DFT results

| formula | symmetry | system | method | remark | surface energy [J/m2] |
|---|---|---|---|---|---|
| tetragonal C4HfNb2V | I4/mmm | (100) surface, 4.4 Å thick layer | optPBE-vdW | doubtful: it includes the strain energy of another functional's geometry | 1.7 |
| tetragonal CuHf4Pd | P4/mmm | (110) surface, 4.5 Å thick layer | N12 | doubtful: it includes the strain energy of another functional's geometry | 2.0 |
| L21 MnRu2Sn | - | (110) surface, 6.5 Å thick layer | r2SCAN+rVV10 | not the ground state | 2.2 |
| tetragonal CCrGeMn2 | I4/mcm | (100) surface, 7.8 Å thick layer | vdW-DF | doubtful: it includes the strain energy of another functional's geometry | 1.7 |
| Cu8Ge | I4/mmm | (100) surface, 15.3 Å film | r²SCAN | - | 1.6 |
| CaZnSn | F-43m | (110) surface, 11.7 Å film | TM | doubtful: it includes the strain energy of another functional's geometry | 1.0 |
| tetragonal IrMgZn2 | I-4m2 | (100) surface, 5.6 Å thick layer | TM | doubtful: it includes the strain energy of another functional's geometry | 1.8 |
| cubic HfMgPtZn | F-43m | (110) surface, 4.5 Å thick layer | DFT-LDA | doubtful: it includes the strain energy of another functional's geometry | 1.9 |
| trigonal CsIO6Ti | P312 | (11-20) surface, 5.2 Å thick layer | HSE | - | 0.4 |
| hexagonal MoP4TaW2 | P-6m2 | (11-20) surface, 6.5 Å thick layer | SevenNet-l3i5 (machine-learned potential) | - | 2.1 |
| orthorhombic Ge6TaZr2 | C222 | (001) surface, 20.8 Å thick layer | PET-MAD-S 1.6 (machine-learned potential) | - | 1.5 |
| La2PtPd2 | Immm | (001) surface, 8.0 Å film | rev-vdW-DF2 | doubtful: it includes the strain energy of another functional's geometry | 1.5 |
| rhombohedral BeHgS4Zn2 | R3m | (11-20) surface, 5.6 Å thick layer | HSE | - | 0.3 |
| triclinic Cs2Ge2Hg3S8 | P-1 | (001) surface, 8.5 Å thick layer | r2SCAN+SOC | doubtful: it includes the strain energy of another functional's geometry | 0.3 |
| monoclinic B2Ba2MgS6 | C2/m | (100) surface, 9.9 Å thick layer | HSE | - | 0.4 |
| hexagonal AuHfIn | P-6m2 | (11-20) surface, 9.3 Å thick layer | BEEF-vdW | doubtful: it includes the strain energy of another functional's geometry | 1.0 |
| tetragonal NiRhVZn | P4mm | (110) surface, 5.7 Å thick layer | r²SCAN | - | 2.2 |
| tetragonal Al3Mn2Ni | P4/mmm | (110) surface, 5.9 Å thick layer | r²SCAN | - | 1.7 |
| orthorhombic Ge6TaTi2 | C222 | (001) surface, 20.2 Å thick layer | HSE | doubtful: it includes the strain energy of another functional's geometry | 1.8 |
| Al2Te3 | Cc | (010) surface, 19.0 Å film | r²SCAN | - | 0.3 |
| tetragonal PtRhRu2 | P4mm | (110) surface, 3.8 Å thick layer | BEEF-vdW | - | 2.5 |
| tetragonal AgAuZr6 | I4/mmm | (100) surface, 6.7 Å thick layer | EAM (force field) | - | 1.3 |
| tetragonal Co2Sc3Zn | P4/mmm | (101) surface, 11.8 Å thick layer | GGA-PBEsol | - | 2.0 |
| Tb2O3 | P-3m1 | (0001) surface, 11.5 Å film | SevenNet-0 (machine-learned potential) | - | 0.8 |
| monoclinic Al4CoNi4Ti | Cm | (010) surface, 6.1 Å thick layer | r2SCAN+rVV10 | - | 2.1 |
| tetragonal NiRuSb2Ti2 | I-42d | (110) surface, 4.2 Å thick layer | SevenNet-l3i5 (machine-learned potential) | - | 1.1 |
| Sr2Ni2Sn2N | C2/m | (010) surface, 6.2 Å film | r²SCAN | - | 1.0 |
| orthorhombic Bi3Sr2 | Pnna | (001) surface, 9.9 Å thick layer | r²SCAN | doubtful: the cells may differ in a second way, such as a distortion that only some of them made, so their differences needn't come from the stated change | 0.6 |
| monoclinic Al4NiSc | P21/m | (110) surface, 7.6 Å thick layer | BEEF-vdW | doubtful: it includes the strain energy of another functional's geometry | 1.7 |
| tetragonal Cd2InNaS4 | I-42m | (100) surface, 9.0 Å thick layer | HSE | - | 0.6 |
| orthorhombic CuO3Y | Pnma | (100) surface, 12.4 Å thick layer | r²SCAN | - | 1.2 |
| orthorhombic LaSi3Sr | Cmcm | (100) surface, 9.0 Å thick layer | optB88-vdW | doubtful: it includes the strain energy of another functional's geometry | 1.3 |